| Crystal | lab value | Method | Remark | Result |
|---|---|---|---|---|
| F4̄3m GaSb(110) on F4̄3m AlSb(110) | the interface of GaSb with AlSb: valence band offset = 0.4 eV (in size) | r2SCAN+rVV10 | - | VBO (GaSb relative to AlSb) 0.43 eV |
| I4̄2d CuAlTe₂(103) on I4̄2d AgInSe₂(103), fit 2 | - | r2SCAN+rVV10 with HSE06 band edges | not checked against measurements | VBO (CuAlTe₂ relative to AgInSe₂) 0.46 eV; CBO (CuAlTe₂ relative to AgInSe₂) 1.69 eV |
| P2₁/m Zn₃Mo₂O₉(001) on P6/mmm Li₃N(101̄0) | - | r2SCAN+rVV10 with HSE06 band edges | - | VBO (Zn₃Mo₂O₉ relative to Li₃N) -2.88 eV; CBO (Zn₃Mo₂O₉ relative to Li₃N) -0.48 eV |
| R-3c InF3(10-14) on R-3c Al2O3(11-23) | - | r2SCAN+rVV10 with HSE06 band edges | - | VBO (InF₃ relative to Al₂O₃) -3.27 eV; CBO (InF₃ relative to Al₂O₃) -5.03 eV |